Simulation summary

Ti₂N₂S [Cmc2₁], -2% axial strain in the [001] direction; evGW0@PBEsol; calculated minimum direct band gap 3.137 eV
Mg₃Zn₃Se₅Te [P3m1]; AM05; calculated minimum direct band gap 0.777 eV